{"formula": "Ca2InBi6 intermetallic", "sg": "#12", "xc": "r2SCAN+rVV10", "stiffness matrix element C46 [GPa]": -9.3}